Computed values

Compound  Case  Method  Remark  Nuclear quadrupole coupling constant C_Q of ¹⁷O [MHz]
a-In-Zn-O (cation ratio In:Zn = 2:1)  O atom (bonded to 4 In at 2.05 to 2.23 Å), defect-free, quenched sample 5  HSE06 on r2SCAN geometries  such values missed their lab check; a learned potential made the glass  -2.01